Formula & Space group & System & Functional & Remark & Result \\
\hline
otherwise H-terminated Si(001)-(2×1) with rebonded SB steps & - & reaction Br* + H* → HBr(g) (recombinative desorption) at two neighbouring rebonded atoms at a step's foot (Si-Br and Si-H), 4.73 nm² cell & HSE06-D3(BJ)//r2SCAN+rVV10 & r2SCAN+rVV10 missed its lab check on barriers; no saddle was found & activation barrier 3.28 eV \\
F⁻ + SiCl₃⁺ ion-pair channel of gas-phase SiFCl₃ under electron impact & - & - & r2SCAN-D4//ωB97X-D3(BJ) & not checked against measurements & thermochemical threshold energy at 0 K 11.12 eV \\
beta-trisilicon tetranitride & - & C_N–Hᵢ pair, charge -1, spin 1/2, on the N site with 3 Si at a mean 1.74 Å, about Cs symmetry, nucleus: N with 3 Si at 1.71 to 1.74 Å, 1.74 Å from the atom with the most spin, mean of 2 alike, the lower in isotropic coupling's size of 2 such & DD-PBE0 on HSE06 geometries & this charge is never the stable one & isotropic ¹⁴N hyperfine coupling a 13.6 MHz; axial ¹⁴N hyperfine coupling b (A∥ = a + 2b) 1.13 MHz; quadrupole coupling eQVzz/h of ¹⁴N -2.36 MHz; net spin on the atom (in its Voronoi cell) 0.042 electrons \\
adsorbate-free W(110) & - & O atom (bonded to H and C, and to W of the surface) of intact adsorbed BuOH, coverage 0.88 per nm² & RPBE ΔSCF on r2SCAN+rVV10 geometries & its lab check passed, but had no case like this & core-level O 1s binding energy (from the Fermi level, calibrated to one measured line) 533.49 eV \\
HfO₂:(Y,Ta) in the polar Pca2₁ phase, on 6.25% and 6.25% of cation sites respectively & - & stress-free, one quasi-random Hf28Y2Ta2O64 cell, lowest unconstrained path found for polarization reversal in 32 formula units & r2SCAN+rVV10 & - & volume per cation site (at the transition state) 33.06 Å³; computed band gap (at the transition state) 4.16 eV \\
AlN (aluminium nitride) & - & C_N center, net spin 0 μB at charge +5 and 1 μB at charge +4, in a metastable form at charge +4 & HISS & it has rearranged away from the named sites; an unsure charge correction; such values missed their lab check & relaxation energy (charge +5, from the geometry of charge +4) 1.18 eV; Huang Rhys factor (charge +5, from the geometry of charge +4) 29; effective phonon energy (charge +5, along the +5/+4 configuration coordinate) 36 meV; relaxation energy (charge +4, from the geometry of charge +5) 1.23 eV; Huang Rhys factor (charge +4, from the geometry of charge +5) 25; effective phonon energy (charge +4, along the +5/+4 configuration coordinate) 45 meV \\
InGaZnO₄ in the amorphous state & - & O atom (bonded to 1 In, 2 Ga and 1 Zn; 3.04 Å from the defect) at interstitial H (charge -1; as a hydroxyl; nearest metals Zn at 2.5 Å, Zn at 2.6 Å, In at 2.6 Å, In at 2.8 Å and Ga at 2.9 Å) & r2SCAN & not checked against measurements; a learned potential made the glass; metals trap two of the electrons, and in HSE06 such forms are almost never as stable as charge +1; includes a lasting rearrangement of the glass; without the cell's charged background, about 0.2 eV higher per unit of positive charge; with the core hole its sign may differ & initial-state O 1s binding-energy shift (relative to its element's mean in the defect-free film) 0.17 eV; initial-state O 1s binding-energy shift (relative to the same atom without the defect) -0.36 eV \\
Ir6/Pt(111) & - & unreacted with the surface & PBEsol & the same calculation in r2SCAN+rVV10 missed its lab check & energy of the heaped or upright form less the flat-lying form 0.73 eV \\
B2* on Rh(211) & - & - & optB88-vdW//rev-vdW-DF2 & the same calculation in rev-vdW-DF2 missed its lab check & formation energy (against BH3(g) and H2(g)) -2.74 eV \\
gaseous InEt & - & name: ethylindium & PBE0-D3(BJ)//ωB97X-D3(BJ) & not checked against measurements & vertical ionization energy 7.11 eV; adiabatic ionization energy 6.83 eV; vertical electron affinity 0.22 eV \\
amorphous In-Ga mixed oxide with a molar In-to-Ga ratio of 1:1 & - & O vacancy (charge +1; the missing O was bonded to 3 Ga; nearest metals Ga at 1.8 Å, Ga at 2.5 Å, Ga at 2.7 Å, In at 3.0 Å and Ga at 3.3 Å) & r2SCAN & not checked against measurements; a learned potential made the glass; it may ionize in a larger cell; this form is never the stable one in HSE06 & standard deviation of the whole ESR pattern from In, Ga and H hyperfine splittings 95.8 mT; standard deviation of the whole ESR pattern from In, Ga and H hyperfine splittings (without the nucleus that adds most) 39.2 mT; participation ratio of the spin (as a share of a cell of about 180 atoms) 0.039 \\
F-terminated amorphous HfO₂ (6.7 F nm⁻²) & - & reaction F* + RuO4 → RuO4F* (bound by one of its O in the place of that F), 1.19 nm² cell & optB88-vdW//r2SCAN+rVV10 & r2SCAN+rVV10 missed its lab check on barriers; one patch of a glass that a learned potential made; the slab has a lower form & activation barrier (from the adsorbed state) 1.68 eV; transition-state energy (relative to the separated reactants) 0.71 eV \\
[AuCl(OH)]⁻(aq) & - & linear, singlet & ωB97M-V/SMD//B3LYP-D4 with no outer waters & - & intrinsic atomic orbital charge on Au 0.40 e; intrinsic atomic orbital charge on the Cl ligand -0.69 e; intrinsic atomic orbital charge on the hydroxide ligand -0.71 e; intrinsic atomic orbital charge on the most positive H 0.377 e \\
Tc + Tc system (two neutral atoms in free space) & - & lowest electronic state found, spin-unrestricted & scalar-relativistic r2SCAN & - & net number of unpaired spins (1.6 Å apart) 2; net number of unpaired spins (1.8 Å apart) 2 \\
the reaction CH3CH(CH3)CH3* → CH3CH(CH2)CH3* + H* on Al/Ni-terminated NiAl(110) & - & - & rev-vdW-DF2 & not checked against measurements & reaction energy (each species adsorbed separately) 0.73 eV \\
ScCu2Si2 & I4/mmm & (110) top surface, current in that plane and perpendicular to [1-10], single crystal with fully diffuse surfaces & r2SCAN + a Boltzmann size-effect model & not checked against measurements; its bulk resistivity comes from a calculation that missed its lab check & square-wire resistivity at 295 K (5 nm wide) 48.9 μΩ cm; square-wire resistivity at 295 K (10 nm wide) 29.4 μΩ cm; square-wire resistivity at 295 K (20 nm wide) 19.6 μΩ cm \\
A15 Zr₃Hg & - & r2SCAN structure & LAK + Boltzmann transport with a constant mean free path & not checked against measurements & transverse orbital magnetoresistance Δρ/ρ (averaged over three axes, with field times mean free path at 100 T nm) 2.0 %; transverse orbital magnetoresistance Δρ/ρ (averaged over three axes, with field times mean free path at 1000 T nm) 44 %; longitudinal orbital magnetoresistance Δρ/ρ (averaged over three axes, with field times mean free path at 100 T nm) 1.2 %; longitudinal orbital magnetoresistance Δρ/ρ (averaged over three axes, with field times mean free path at 1000 T nm) 23 % \\
amorphous multicomponent oxide with In, Ga and Zn cations in a mole ratio of 1:2:1 & - & Ga atom (neighbours O at 1.84, 1.89, 1.94, 2.04 and 2.04 Å; nearest metal Zn at 2.83 Å; 4.02 Å from the defect) at an O vacancy holding one H (charge 0; as H on metal; the missing O was bonded to 2 Ga and 1 Zn; nearest metals Ga at 1.6 Å, Zn at 2.1 Å, Ga at 2.3 Å, Ga at 3.1 Å and Zn at 3.1 Å) & HSE06 on r2SCAN geometries & not checked against measurements; a learned potential made the glass; this method's Ga and In couplings were 30 to 70% too small in two measured radicals; the isotropic part lacks core polarization; this form is never the stable one in HSE06 & isotropic ⁶⁹Ga hyperfine coupling 24.7 MHz; principal ⁶⁹Ga hyperfine value (smallest in size) 22.6 MHz; principal ⁶⁹Ga hyperfine value (middle in size) 23.1 MHz; principal ⁶⁹Ga hyperfine value (largest in size) 28.4 MHz \\
Cu–Os pair (neutral atoms, isolated) & - & lowest electronic state found, classical scattering by the repulsive part of the potential, by centre-of-mass energy & scalar-relativistic r2SCAN & not checked against measurements & momentum-transfer cross section (at 100 eV) 4.22 Å²; momentum-transfer cross section (at 300 eV) 2.75 Å²; momentum-transfer cross section (at 1000 eV) 1.60 Å²; momentum-transfer cross section (at 3000 eV) 0.908 Å² \\
corundum-type gallium sesquioxide & - & Mg_Ga center, with the pure elements as reservoirs & r2SCAN with HSE06 band edges & not checked against measurements & formation energy with Fermi level in mid gap -0.76 eV; most stable charge with Fermi level in mid gap -1 e \\
Nb–Lu pair (neutral atoms, isolated) & - & lowest electronic state found, spin-unrestricted & scalar-relativistic CCSD(T) & less sure, as one determinant describes the pair poorly; unlike r2SCAN's & net number of unpaired spins (1.8 Å apart) 2 \\
clean GaN(101̄0) surface & - & reaction In (adatom) + Ga (top layer) → In (top layer) + Ga (adatom) (an adatom's exchange into the top layer), 1.32 nm² cell & r2SCAN+rVV10 & - & Bader charge of the reacting Ga atom at the transition state 0.80 e; Bader charge of the reacting In atom at the transition state 0.84 e \\
sinoite (disilicon dinitride oxide) & - & Fe_Si center, charge +1, spin 3/2, about C1 symmetry, nucleus: O with 1 Si at 1.64 Å and 1 Fe at 1.74 Å, 1.74 Å from the atom with the most spin & r2SCAN on HSE06 geometries & the ground state is unsure; in a test radical the isotropic part was over 25% off the all-electron value & isotropic ¹⁷O hyperfine coupling a -17.5 MHz; axial ¹⁷O hyperfine coupling b (A∥ = a + 2b) -6.18 MHz \\
beta-Sr₂GeN₂ & - & r2SCAN structure, axes a < b < c & LAK + Boltzmann transport with a constant mean free path & not checked against measurements; its Fermi surface is small, so slight doping could change this greatly & transverse orbital magnetoresistance Δρ/ρ (averaged over three axes, with field times mean free path at 100 T nm) 10 %; transverse orbital magnetoresistance Δρ/ρ (averaged over three axes, with field times mean free path at 1000 T nm) 220 %; longitudinal orbital magnetoresistance Δρ/ρ (averaged over three axes, with field times mean free path at 100 T nm) 6.1 %; longitudinal orbital magnetoresistance Δρ/ρ (averaged over three axes, with field times mean free path at 1000 T nm) 41 % \\
In-doped wurtzite GaN with In on 33.3% of cation sites & - & (0001) film at +2% biaxial strain, one quasi-random Ga32In16N48 cell, uniform polarization reversal through the layered hexagonal structure & r2SCAN+rVV10 & - & volume per cation site (at the transition state) 24.59 Å³; c/a ratio (at the transition state) 1.495; computed band gap (at the transition state) 1.38 eV \\
Br–Re pair (neutral atoms, isolated) & - & lowest electronic state found, the interaction energy over the bare nuclei's repulsion & scalar-relativistic r2SCAN & not checked against measurements & screening function (0.8 Å apart) 0.0114; screening function (0.9 Å apart) 0.00795; screening function (1 Å apart) 0.00557 \\
gas-phase dissociative ionization e⁻ + AlH2(OMe) → AlH(OMe)⁺ + H + 2 e⁻ & - & - & r2SCAN-D4//ωB97X-D3(BJ) & not checked against measurements & thermochemical threshold energy at 0 K 10.40 eV \\
gaseous SnHBr & - & name: bromohydridotin & ωB97M-V//ωB97X-D3(BJ) & - & change in the cation's energy on relaxing from the neutral's geometry -0.21 eV; change in the anion's energy on relaxing from the neutral's geometry -0.14 eV \\
amorphous SiO2 with 4.1 OH per nm² & - & C atom (in C8H18N2W; bonded to N and 3 C; one of 2 alike) of the adsorbed product of the step O-H* + O-W(NtBu)2(NMe2)* → (O)2W(NtBu)2* + HNMe2 (earlier: W(NtBu)2(NMe2)2 binds at O-H and loses NMe2 as HNMe2), coverage 0.69 per nm² & r2SCAN on r2SCAN+rVV10 geometries & one small patch, and a learned potential made the glass; the surface is metastable, as it has a lower form; the product may have lower forms & Bader charge of C (ground state) 0.43 e; Bader charge of C (with the core hole, counting its charge) -0.69 e; adsorbate's gain of Bader electrons with the core hole (which overstates the charge transfer) 0.12; range of the initial-state C 1s shifts over the like atoms (highest less lowest) 0.31 eV \\
an interstitial N2 molecule in amorphous In-Ga-Zn oxide (In:Ga:Zn = 2:1:1) & - & charge 0, as an N2 molecule, with N bonded to In at 2.53 Å, and N bonded to Zn at 2.36 Å, In at 2.61 Å & r2SCAN & a learned potential made the glass & N-N bond length 1.097 Å; highest harmonic wavenumber of the defect's atoms, with the host held 2342 cm-1; mean Bader charge of that N -0.07 e \\
gaseous Zn(OH) & - & name: hydroxozinc & binary-encounter-Bethe (BEB) theory on Hartree-Fock orbitals with an ωB97M-V threshold & not checked against measurements & total electron-impact ionization cross section at 70 eV 4.80 Å²; total electron-impact ionization cross section at 100 eV 4.85 Å²; total electron-impact ionization cross section at 200 eV 4.25 Å²; total electron-impact ionization cross section at 500 eV 2.85 Å²; total electron-impact ionization cross section at 1000 eV 1.86 Å² \\
B in place of one Al atom in the top plane of the Al-terminated RuAl(100) surface & - & - & rev-vdW-DF2 & this method missed its lab check on pure metals; run without spin, though it may be magnetic & substitution energy (B taken from gaseous BH3 minus 3/2 H2, Al returned to solid Al) -0.55 eV; segregation energy (from the like site 5.8 Å deep, negative if this site is favored) -1.55 eV \\